Calculated properties

crystal, case, functional, remark, "stable defect charge at EF − EV = 0, with EV that of a-InGaZnO4 [e]"
oxygen-vacancy–nitrogen complex near the interface of an amorphous SiO2 film on amorphous InGaZnO4, distance from interface 1 into the amorphous InGaZnO4: 2.2 Å, r²SCAN, one site in one model; shallow levels aren't counted; the passivant doesn't stay bonded at the defect; includes a wider rearrangement of the stack; a more oxidized form may be more stable, 5